Crystal & Symmetry & Case & Theory & Remark & Result \\
\hline
magnesiochromite (MgCr2O4) & - & (110) slab, terminated by half a layer of O, with half a layer of Cr, half a layer of O and MgCrO2 beneath, from the bulk band edges & HSE06 hybrid DFT & - & IP 6.8 eV \\
MoTe2 & P21/m & - & r2SCAN+rVV10 & - & exfoliation energy 21.0 meV/Å²; exfoliation energy per atom 77 meV/atom; N(EF) of the monolayer 0.17 per eV per atom; energy overlap between the valence and conduction bands of a single layer 0.18 eV; work function of the layer 4.70 eV \\
Sr3Hg2 & P4/mbm & (100) surface, ending in half a plane of Sr over Hg & r2SCAN meta-GGA & - & mean in-plane tensile surface stress 0.4 N/m \\
RbIO4 & I41/a & point defect Cl_O & DD-RSH-CAM & - & (+1/-1) charge transition level above the VBM 4.62 eV; (+1/-1) charge transition level below the CBM 3.15 eV \\
BeTe & R-3m & - & HSE06 hybrid DFT & - & calculated Eg (monolayer) 2.71 eV \\
C10H14N2O8P2Zn2 & P21/c & (10-1) slab, terminated by half a layer of H, with HO (out of HO2), HP, CH, CO2, H, ZnN, C, C, C, C, C, C, ZnN, H, CO2, CH, H, HP, HO2 and 2 H beneath and, on the other side, H-terminated, with O (out of HO2), 2 H, half a layer of H and HO2 beneath & r2SCAN+rVV10 & - & mean surface excess energy per unit area 0.18 J/m^2; cleavage energy Ecl 22.4 meV/Å²; occupied surface-state energy relative to the VBM 0.42 eV; unoccupied surface-state position below the conduction band edge 0.13 eV; mean direction-averaged surface stress (tensile positive) 0.2 N/m \\
rhombohedral perovskite LaAlO3 & - & H_i–Mg_Al center & PBE0 & - & association energy for Mg_Al⁺¹ + H_i⁺¹ → (Mg_Al-H_i)⁺² (positive = bound) 0.18 eV; association energy for Mg_Al⁰ + H_i⁺¹ → (Mg_Al-H_i)⁺¹ (positive = bound) 0.31 eV; association energy for Mg_Al⁻¹ + H_i⁺¹ → (Mg_Al-H_i)⁰ (positive = bound) 0.40 eV; association energy for Mg_Al⁻¹ + H_i⁻¹ → (Mg_Al-H_i)⁻² (positive = bound) 0.09 eV \\
GdReB4 & Pbam & (041) surface, ending in 2 B over GdReB2 & r2SCAN meta-GGA & - & B surface-atom displacement along the outward normal, referenced to the slab center -0.28 Å \\
BiSbTe3 & R3m & point defect Te_Bi, in the growth regime where the defect forms most readily & r2SCAN+rVV10 with HSE06 band edges & - & defect formation energy with EF halfway between the VBM and CBM 0.57 eV \\
SrAlIn3 & I4/mmm & random alloy & r2SCAN meta-GGA & - & E_form -0.4 eV atom⁻¹ \\
ScInSe2 & R3m & Sn on In's site & r2SCAN+rVV10 with HSE06 band edges & - & (0/-1) charge transition level above the VBM 0.00 eV; (0/-1) charge transition level below the CBM 0.39 eV \\
Y8C3S & R-3m & - & r2SCAN+rVV10 & - & exfoliation energy 121.7 meV/Å²; exfoliation energy per atom 475 meV/atom; exfoliation energy relative to a lower-energy bulk stacking 121.9 meV/Å²; N(EF) of the monolayer 0.63 per eV per atom; work function of the layer 3.90 eV \\
α-Al2O3 & - & N_O–Cl_O center & r2SCAN meta-GGA & - & metastable (+3/+2) charge transition level above the VBM -0.21 eV \\
Mg2HgCdSe4 & I-42m & point defect V_Hg & r2SCAN+rVV10 with HSE06 band edges & - & (-1/-2) charge transition level above the VBM 1.21 eV; (-1/-2) charge transition level below the CBM 0.77 eV \\
ErCu4Al8 & I4/mmm & dilute Si solute & r2SCAN meta-GGA & it replaces Al & ΔH_sol at saturation 0.97 eV; solute misfit volume -1.8 Å³ per solute atom \\
L12 PdCu3 & Pm-3m & (111) surface, ending in PdCu3 over PdCu3 & r2SCAN meta-GGA & - & Cu surface-atom displacement along the outward normal, referenced to the slab center -0.05 Å; Pd surface-atom displacement along the outward normal, referenced to the slab center 0.01 Å \\